MoRuCoSi3 in R3m, Mn substituting for Mo (4-fold site), 1 in 6
functional: DFT-r2SCAN
D(E) averaged from about 0.4 eV below to about 0.4 eV above E<sub>F</sub>: 0.338 states/eV per atom

Al<sub>3</sub>Sc<sub>12</sub>Ti in P4/mmm
functional: DFT-r2SCAN
D(E) averaged from about 0.4 eV below to about 0.4 eV above E<sub>F</sub>: 1.274 states/eV per atom

LaPd<sub>7</sub> in Fm-3m
functional: BEEF-vdW
D(E) averaged from about 0.4 eV below to about 0.4 eV above E<sub>F</sub>: 1.068 states/eV per atom

ZrTiSe4 in P2/m, Ga substituting for Ti, 1 in 4
functional: GAM
D(E) averaged from about 0.4 eV below to about 0.4 eV above E<sub>F</sub>: 0.270 states/eV per atom

Ga<sub>2</sub>Hf<sub>5</sub>Sb in Fmmm, neutral missing gallium atom, periodic cell with 32 atoms
functional: DFT-HSE06
D(E) averaged from about 0.4 eV below to about 0.4 eV above E<sub>F</sub>: 0.729 states/eV per atom

AgAu<sub>2</sub>Cu<sub>2</sub>In<sub>4</sub>Pd<sub>3</sub> in P3m1
functional: TASK
D(E) averaged from about 0.4 eV below to about 0.4 eV above E<sub>F</sub>: 0.289 states/eV per atom

AlCo<sub>8</sub>Ir<sub>2</sub>Ti in P-4m2
functional: DFT-r2SCAN
remark: doubtful
D(E) averaged from about 0.4 eV below to about 0.4 eV above E<sub>F</sub>: 0.929 states/eV per atom
spin polarization near the Fermi level: -53.65 %
max. atomic spin moment m<sub>s</sub>: 1.847 μ_B
ΔH<sub>mix</sub> relative to TiIrCo<sub>4</sub> (F-43m) and AlIrCo<sub>4</sub> (F-43m): -0.769 meV atom⁻¹

Y2Rh3Cu in R-3m, neutral Rh vacancy, 24-atom cell
functional: DFT-r2SCAN
D(E) averaged from about 0.4 eV below to about 0.4 eV above E<sub>F</sub>: 0.685 states/eV per atom

BiSbSc<sub>2</sub> in P6<sub>3</sub>/mmc, phosphorus on the antimony site, 25% P doping
functional: DFT (LDA)
D(E) averaged from about 0.4 eV below to about 0.4 eV above E<sub>F</sub>: 0.321 states/eV per atom

AgCa<sub>2</sub>NRh in P4/mmm, neutral missing rhodium atom, periodic cell with 30 atoms
functional: DFT-PBEsol
D(E) averaged from about 0.4 eV below to about 0.4 eV above E<sub>F</sub>: 0.410 states/eV per atom

Se<sub>8</sub>Sn<sub>2</sub>TaTi in C2/m
functional: optB88-vdW
D(E) averaged from about 0.4 eV below to about 0.4 eV above E<sub>F</sub>: 0.344 states/eV per atom

SnTa<sub>3</sub> in P4/mmm, lead on the tin site, 1-in-8 replacement
functional: DFT-HSE06
D(E) averaged from about 0.4 eV below to about 0.4 eV above E<sub>F</sub>: 0.563 states/eV per atom

B19 PtTi
functional: DFT-PBEsol
D(E) averaged from about 0.4 eV below to about 0.4 eV above E<sub>F</sub>: 1.007 states/eV per atom

LaNi<sub>4</sub>Zn<sub>8</sub> in C2/m
functional: DFT-PBEsol
D(E) averaged from about 0.4 eV below to about 0.4 eV above E<sub>F</sub>: 0.561 states/eV per atom

CN<sub>2</sub>Ti<sub>2</sub>V in I4/mmm, neutral missing carbon atom, periodic cell with 30 atoms
functional: DFT-HSE06
D(E) averaged from about 0.4 eV below to about 0.4 eV above E<sub>F</sub>: 0.317 states/eV per atom

As<sub>3</sub>Ti<sub>4</sub> in I-43d
functional: TPSS
D(E) averaged from about 0.4 eV below to about 0.4 eV above E<sub>F</sub>: 0.810 states/eV per atom

NbS<sub>7</sub>SeSn<sub>3</sub> in P3m1, gallium on the tin site (site 3 of 3), 1-in-9 replacement
functional: rVV10
D(E) averaged from about 0.4 eV below to about 0.4 eV above E<sub>F</sub>: 0.440 states/eV per atom

orthorhombic Cu2GeSe3 in Imm2, Pb substituting for Ge, 1 in 5
functional: HISS
remark: doubtful: the average over energy may be far from the value at the Fermi level itself, and can even change the other way
D(E) averaged from about 0.4 eV below to about 0.4 eV above E<sub>F</sub>: 0.084 states/eV per atom

CMgTi<sub>2</sub> in R3m, nitrogen on the carbon site, 1-in-7 replacement
functional: DFT-r2SCAN
D(E) averaged from about 0.4 eV below to about 0.4 eV above E<sub>F</sub>: 0.653 states/eV per atom

IrSb<sub>5</sub>Zr<sub>10</sub> in C2, neutral antisite iridium on the zirconium sublattice (15-fold site), periodic cell with 32 atoms
functional: DFT-PBEsol
D(E) averaged from about 0.4 eV below to about 0.4 eV above E<sub>F</sub>: 0.789 states/eV per atom

RuSn<sub>2</sub> in I4/mcm
functional: DFT-PBEsol
D(E) averaged from about 0.4 eV below to about 0.4 eV above E<sub>F</sub>: 0.682 states/eV per atom

AgAl<sub>8</sub>CuW<sub>2</sub> in P312, niobium on the tungsten site (next to 9 Al and 3 Cu), 1-in-6 replacement
functional: DFT-HSE06
D(E) averaged from about 0.4 eV below to about 0.4 eV above E<sub>F</sub>: 0.371 states/eV per atom

Cu<sub>2</sub>SnTe<sub>3</sub> in Cm
functional: r2SCAN+SOC
D(E) averaged from about 0.4 eV below to about 0.4 eV above E<sub>F</sub>: 0.174 states/eV per atom

Ge<sub>2</sub>Hf<sub>2</sub>Ti in P4/mbm, neutral nitrogen interstitial, periodic cell with 30 atoms
functional: r2SCAN+SOC
D(E) averaged from about 0.4 eV below to about 0.4 eV above E<sub>F</sub>: 0.563 states/eV per atom